Computed values

the aqueous cleavage of the Si-O bond of Si(OSiH3)2(OCH3)-OSiH3 (a cluster model of SiO2) by HF, 3 further explicit waters, etchant at 1 mol/L, associative path by r²SCAN-D4/SMD//B3LYP-D4 (remark: this method missed its lab check; the change with temperature is unreliable) -> log10 of the Eyring rate per bond in s⁻¹ (80 °C, 1 mol/L of etchant) 2.5
the aqueous cleavage of the Si-O bond of Si(OSiH3)3-OH (a cluster model of SiO2) by water (helped by H3PO4), 3 further explicit waters, etchant at 1 mol/L, associative path by ωB97M-V/C-PCM//B3LYP-D4 (remark: this method missed its lab check; the change with temperature is unreliable) -> log10 of the Eyring rate per bond in s⁻¹ (80 °C, 1 mol/L of etchant) -0.9, log10 of the Eyring rate per bond in s⁻¹ (160 °C, 1 mol/L of etchant) -0.5
aqueous cleavage of the Si-Si bond of SiH(OSiH3)2-SiH3 (a cluster model of silicon's native oxide) by water, associative mechanism, in pure water, 3 extra water molecules treated explicitly by r²SCAN-D4/SMD//B3LYP-D4 (remark: this method missed its lab check; the change with temperature is unreliable) -> log10 of the Eyring rate per bond in s⁻¹ (80 °C, in pure water) -2.4, log10 of the Eyring rate per bond in s⁻¹ (160 °C, in pure water) -1.3
cleavage of the Si–N bond of the silicon nitride cluster model Si(NHSiH3)2(NH2)-NHSiH3 by H3PO4 in aqueous solution, 3 extra explicit H2O, [etchant] = 1 M, associative pathway by r²SCAN-D4/SMD//B3LYP-D4 (remark: this method missed its lab check; the change with temperature is unreliable; ωB97M-V's Si-N barriers are far below those from measured etch rates) -> log10 of the Eyring rate per bond in s⁻¹ (80 °C, 1 mol/L of etchant) 7.4, log10 of the Eyring rate per bond in s⁻¹ (160 °C, 1 mol/L of etchant) 7.2
the aqueous cleavage of the Ge-Ge bond of GeH2(GeH3)-GeH3 (a cluster model of germanium) by OH⁻, 3 further explicit waters, etchant at 1 mol/L, direct path with no adduct by r²SCAN-D4/SMD//B3LYP-D4 (remark: this method missed its lab check; the change with temperature is unreliable; ωB97M-V's barriers for Ge and SiGe are far above those from measured etch rates) -> log10 of the Eyring rate per bond in s⁻¹ (80 °C, 1 mol/L of etchant) -2.6
the aqueous cleavage of the Ti-O bond of TiF3-OTi(OH)3 (a cluster model of TiO2) by F⁻, 3 further explicit waters, etchant at 1 mol/L, a path on which the metal first binds the new group by LC-ωPBE-D3(BJ)/SMD//B3LYP-D4 (remark: this method missed its lab check; the change with temperature is unreliable; the metal has fewer neighbors than in many solids, so may react far more easily than its film; the metal may hold too few waters; ωB97M-V's barriers on metals are below measured ones; forms with a further bridge, which can be much lower, were left out) -> log10 of the Eyring rate per bond in s⁻¹ (80 °C, 1 mol/L of etchant) 6.1
aqueous-phase Si–N bond scission by HF + H3O⁺ in the SiCN model cluster Si(CH3)3-NHSiH3, direct mechanism with no adduct intermediate, 3 additional explicit waters, preformed etchant complex at 1 mol/L by r²SCAN-D4/SMD//B3LYP-D4 (remark: this method missed its lab check; the change with temperature is unreliable; ωB97M-V's Si-N barriers are far below those from measured etch rates) -> log10 of the Eyring rate per bond in s⁻¹ (80 °C, 1 mol/L of preassociated etchant) 7.7
Ti–N bond cleavage in Ti(OH)3-NHTi(OH)3 (a cluster model of an oxidized titanium nitride surface) by HCl in aqueous solution, explicit solvation by 3 extra waters, 1 molar etchant in preassociated form, bond from metal to entering group formed first by ωB97M-V/C-PCM//B3LYP-D4 (remark: this method missed its lab check; the change with temperature is unreliable; the metal has fewer neighbors than in many solids, so may react far more easily than its film; the metal may hold too few waters; ωB97M-V's barriers on metals are below measured ones; forms with a further bridge, which can be much lower, were left out) -> log10 of the Eyring rate per bond in s⁻¹ (80 °C, 1 mol/L of preassociated etchant) 12.9